Calculated properties

Crystal & Symmetry & Case & Functional & Remark & Result \\
\hline
TaTiB$_{2}$(10$\bar{1}$0) & No. 166 & 5.6 Å film & PBE & - & density of states within about 0.2 eV of the Fermi level 0.534 states/eV per atom \\
Mn2ZnS3 & Immm & (001) surface, 10.7 Å film & PBEsol & not the ground state & work function 4.33 eV \\